Task: estimate the r²SCAN result for fluorine at the [1-10] tilt Σ11 (113) symmetric coincidence-site-lattice grain boundary in FCC Ir (area per solute atom of 0.86 nm²) (remark: this method missed its lab check).
Answer: segregation energy from a substitutional site in bulk Ir (negative if bound) (most stable site) -1.23 eV